Computed values

Within HSE06 hybrid DFT, IrPtAl2 (Cmmm) is found to have a bulk modulus B_0 of 229 GPa.
Within PET-OMat-S (machine-learned potential), Ta5MoN6 (P-62m) is found to have a bulk modulus B_0 of 345 GPa.
Within SevenNet-l3i5 (machine-learned potential), Pb4CdS4Se (R3m) is found to have a bulk modulus B_0 of 48 GPa.
Ba2AuBi (Fm-3m, #225) was studied in PET-OMAD-S (machine-learned potential), where its bulk modulus B_0 equals 33 GPa.
Zr2NiAl8 (P4/mmm, #123) was studied in DFT (PBEsol), where its bulk modulus B_0 equals 113 GPa.
Within MACE-MPA-0 (machine-learned potential), YSc5AlN7 (R3m, #160) is found to have a bulk modulus B_0 of 191 GPa.
Within PET-OMat-S (machine-learned potential), Mg6TeS5 (P31m, #157) is found to have a bulk modulus B_0 of 50 GPa.
TaWN (P4/nmm, #129) was studied in PET-OMAD-S (machine-learned potential), where its bulk modulus B_0 equals 321 GPa.